Calculations on the Zn_Ge⁰ defect (3-fold site) in CaZnGe (space group #157) (27 atoms per supercell, pure elements as reference) with r2SCAN yield a formation energy of 1.44 eV. With PBEsol, we obtain for a neutral Al vacancy (next to 5 Al, 5 Co and 4 Ru) in RuCo3CuAl3 (space group P4mm) (32-atom cell, from the pure elements) (remark: doubtful) a formation energy of 3.72 eV. With HSE06, we obtain for the Vac_Mn⁰ defect in BaMg₂MnSe₄ (space group #11) (32 atoms per supercell, pure elements as reference) (remark: doubtful: it includes the strain energy of another functional's geometry) a formation energy of 3.41 eV. Calculations on the Vac_Si⁰ defect in palladium silicide (Pd₂Si) (space group #129) (Si-rich environment, 24 atoms per supercell) with r2SCAN yield a formation energy of 2.34 eV. Calculations on a neutral H interstitial in CsNiBr3 (space group P63/mmc) (30-atom cell, from the pure elements) with HSE06 (remark: doubtful: it includes the strain energy of another functional's geometry) yield a formation energy of 1.35 eV. Calculations on the Geᵢ⁰ defect in Sn₇Ge₄Si (space group #156) (36 atoms per supercell, pure elements as reference) with r²SCAN+SOC (remark: doubtful: it includes the strain energy of another functional's geometry) yield a formation energy of 2.72 eV. With PET-OMat-S (machine-learned potential), we obtain for the Vac_Cu⁰ defect (next to 2 Cu, 4 In and 6 Ni) in Ni₅Cu₃In₄ (space group #10) (24 atoms per supercell, pure elements as reference) a formation energy of 0.72 eV. Calculations on a neutral Cu interstitial in RuAgBi2O6 (space group R3) (30-atom cell, from the pure elements) with r²SCAN+rVV10 yield a formation energy of 0.95 eV. Calculations on the Pt_Zn⁰ defect (site 3 of 3) in PtZn₃ (space group #12) (Pt-rich environment, 32 atoms per supercell) with HSE06 (remark: doubtful: it includes the strain energy of another functional's geometry) yield a formation energy of -1.35 eV. With LAK, we obtain for the Po_Be⁰ defect in zinc blende beryllium polonide (Po-rich environment, 32 atoms per supercell) (remark: doubtful: it includes the strain energy of another functional's geometry) a formation energy of 3.40 eV. With PBEsol, we obtain for a neutral Cd-on-Zn antisite (site 1 of 2) in Cd2ZnS2Se (space group Cm) (24-atom cell, from the pure elements) (remark: doubtful: it relaxed to a cell whose proportions differ from the given one's by over 8%) a formation energy of 0.26 eV. With rev-vdW-DF2, we obtain for the Hf_Sn⁰ defect in a sheet of HfSnPtSe₆ (36 atoms per supercell, pure elements as reference) (remark: doubtful: it includes the strain energy of another functional's geometry) a formation energy of -3.06 eV. With HSE06, we obtain for the Vac_P⁰ defect (site 3 of 6) in Ta₃Nb₅P₈ (space group #38) (32 atoms per supercell, pure elements as reference) (remark: doubtful: it includes the strain energy of another functional's geometry) a formation energy of 4.54 eV. Calculations on the Vac_Ta⁰ defect in Ti₆Ta₂Mo (space group #147) (27 atoms per supercell, pure elements as reference) with r²SCAN+SOC yield a formation energy of 1.59 eV. Calculations on the Vac_As⁰ defect (site 3 of 4) in Ga₂AlPAs₂ (space group #5) (48 atoms per supercell, pure elements as reference) with PBEsol+D3(BJ) (remark: doubtful: it includes the strain energy of another functional's geometry) yield a formation energy of 3.57 eV. Calculations on a neutral Y-on-Ni antisite in Y5NiPb3 (space group P63/mcm) (36-atom cell, from the pure elements) with LDA (remark: doubtful: it includes the strain energy of another functional's geometry) yield a formation energy of 1.20 eV. Calculations on the Vac_Al⁰ defect in PdNi₃Ga₃Al (space group #146) (32 atoms per supercell, pure elements as reference) with HSE06 (remark: doubtful: it includes the strain energy of another functional's geometry) yield a formation energy of 3.14 eV. Calculations on the Ru_As⁰ defect in CsRu₂As₂ (space group #139) (25 atoms per supercell, pure elements as reference) with r²SCAN+rVV10 yield a formation energy of 4.41 eV. With rev-vdW-DF2, we obtain for the Hᵢ⁰ defect in Ru₂NiB₂ (space group #127) (40 atoms per supercell, pure elements as reference) (remark: doubtful: it includes the strain energy of another functional's geometry) a formation energy of 0.65 eV. Calculations on a neutral O vacancy (site 2 of 2) in SrCaCr2O8 (space group I-4m2) (36-atom cell, from the pure elements) with r²SCAN+rVV10 (remark: doubtful: it includes the strain energy of another functional's geometry) yield a formation energy of 4.06 eV. With HSE06, we obtain for the N_As⁰ defect (site 2 of 3) in Ga₈NAs₇ (space group #146) (32 atoms per supercell, pure elements as reference) (remark: doubtful: it includes the strain energy of another functional's geometry) a formation energy of 0.46 eV. Calculations on the Vac_Ir⁰ defect in SrMg₈Ir₄ (space group #139) (52 atoms per supercell, pure elements as reference) with MACE-MPA-0 (machine-learned potential) (remark: doubtful: the cell's symmetry or starting geometry may have kept it from a lower structure) yield a formation energy of 1.75 eV. With PET-OMat-S (machine-learned potential), we obtain for the Vac_Ge⁰ defect (3-fold site) in Ge₂SbSe₃ (space group #2) (36 atoms per supercell, pure elements as reference) (remark: doubtful: it includes the strain energy of another functional's geometry) a formation energy of 0.90 eV. With HSE06, we obtain for a neutral Sn vacancy (site 1 of 3) in AuCu2Sn3 (space group P-3m1) (36-atom cell, from the pure elements) (remark: doubtful: it includes the strain energy of another functional's geometry) a formation energy of 1.48 eV. With PBEsol, we obtain for the Bi_Pt⁰ defect (next to 4 Bi and 8 Pt) in MgPt₆Bi (space group #123) (32 atoms per supercell, pure elements as reference) a formation energy of 2.63 eV. Calculations on the Clᵢ⁰ defect in Cu₃AsS₄ (space group #215) (32 atoms per supercell, pure elements as reference) with BEEF-vdW (remark: doubtful: it includes the strain energy of another functional's geometry) yield a formation energy of 1.79 eV. Calculations on a neutral Mo vacancy in ZrMoSeTe3 (space group P3m1) (24-atom cell, from the pure elements) with HSE06 (remark: doubtful: it includes the strain energy of another functional's geometry) yield a formation energy of 3.65 eV. Calculations on the Vac_Cd⁰ defect (site 2 of 4) in Cd₂SSe (space group #8) (32 atoms per supercell, pure elements as reference) with MACE-MPA-0 (machine-learned potential) yield a formation energy of 2.53 eV. With PET-OMat-S (machine-learned potential), we obtain for the Ni_Sb⁰ defect (4-fold site) in La₂IrNi₄Sb₃ (space group #115) (30 atoms per supercell, pure elements as reference) a formation energy of 1.30 eV. With PET-MAD-S 1.6 (machine-learned potential), we obtain for the Vac_Bi⁰ defect in Cu₃BiO₄ (space group #223) (32 atoms per supercell, pure elements as reference) a formation energy of 1.86 eV. With LDA, we obtain for the Vac_B⁰ defect (site 2 of 3) in congolite (iron chlorine boracite) (48 atoms per supercell, pure elements as reference) (remark: doubtful: it includes the strain energy of another functional's geometry) a formation energy of 5.52 eV. With PBEsol, we obtain for a neutral H interstitial in Ga5AlSb6 (space group Pmm2) (24-atom cell, from the pure elements) a formation energy of 1.23 eV.